Simulation summary

r2SCAN-D4//PBE0-D3(BJ) gives the gas-phase reaction SiF3(NHEt) → SiF3(NH2) + C2H4 (remark: not checked against measurements) a molar enthalpy of reaction, Δ_rH_m, at 298 K of 70.6 kJ mol⁻¹.